Cd$_{2}$YBaLi$_{2}$NaSb$_{4}$ (space group P2$_{1}$/m, no. 11), temperature: 600, bands: hse06, carriers: electrons, doping: 19
functional: strained cells' stresses (r2SCAN)
longitudinal modulus, as AMSET was given it: 76 GPa

Ag2CuTaTe4 (space group P-42m), temperature: 600, bands: hse06, carriers: holes, doping: 19
functional: strained cells' stresses (r2SCAN)
longitudinal modulus, as AMSET was given it: 41 GPa

Co4Ge3Sb6Te3 (space group R-3), temperature: 300, bands: hse06, carriers: electrons, doping: 19
functional: strained cells' stresses (r2SCAN)
longitudinal modulus, as AMSET was given it: 175 GPa

In2Al3Sb5 (space group C2), temperature: 300, bands: hse06, carriers: electrons, doping: 19
functional: strained cells' stresses (r2SCAN+rVV10)
longitudinal modulus, as AMSET was given it: 90 GPa

GaAlO3 (space group R-3), temperature: 300, bands: hse06, carriers: electrons, doping: 19
functional: strained cells' stresses (r2SCAN)
longitudinal modulus, as AMSET was given it: 414 GPa

Bi2Ta3Te5 (space group I-43m), temperature: 600, bands: hse06, carriers: holes, doping: 19
functional: strained cells' stresses (r2SCAN+rVV10)
longitudinal modulus, as AMSET was given it: 194 GPa

Ni$_{2}$Ag$_{3}$LiO$_{6}$ (space group C2/m, no. 12), temperature: 600, bands: hse06, carriers: electrons, doping: 19
functional: strained cells' stresses (r2SCAN+U)
longitudinal modulus, as AMSET was given it: 213 GPa

MgSb$_{2}$I$_{2}$ (space group R3m, no. 160), temperature: 600, bands: hse06, carriers: electrons, doping: 19
functional: strained cells' stresses (r2SCAN+rVV10)
longitudinal modulus, as AMSET was given it: 34 GPa

CuBiTe$_{2}$ (space group P3m1, no. 156), temperature: 300, bands: hse06, carriers: holes, doping: 19
functional: strained cells' stresses (r2SCAN)
longitudinal modulus, as AMSET was given it: 82 GPa

cinnabar HgTe (space group P3121), temperature: 300, bands: hse06, carriers: holes, doping: 19
functional: strained cells' stresses (r2SCAN+rVV10)
longitudinal modulus, as AMSET was given it: 45 GPa

CaGe3Te4 (space group R3m), temperature: 600, bands: hse06, carriers: holes, doping: 19
functional: strained cells' stresses (r2SCAN+rVV10)
longitudinal modulus, as AMSET was given it: 60 GPa

Ga$_{2}$GeTe$_{2}$ (space group R3m, no. 160), temperature: 600, bands: hse06, carriers: electrons, doping: 19
functional: strained cells' stresses (r2SCAN+rVV10)
longitudinal modulus, as AMSET was given it: 56 GPa

Cu2HgSiTe4 (space group Pmn21)
functional: strained cells' stresses (r2SCAN)
longitudinal modulus, as AMSET was given it: 83 GPa

Si2Te3 (space group Cm), temperature: 600, bands: hse06, carriers: electrons, doping: 19
functional: strained cells' stresses (r2SCAN+rVV10)
longitudinal modulus, as AMSET was given it: 21 GPa

SnZnNaSb (space group P2$_{1}$2$_{1}$2$_{1}$, no. 19), temperature: 600, bands: hse06, carriers: holes, doping: 19
functional: strained cells' stresses (r2SCAN)
longitudinal modulus, as AMSET was given it: 72 GPa

InYS$_{2}$ (space group R$\bar{3}$m, no. 166), temperature: 600, bands: hse06, carriers: holes, doping: 19
functional: strained cells' stresses (r2SCAN+rVV10)
longitudinal modulus, as AMSET was given it: 85 GPa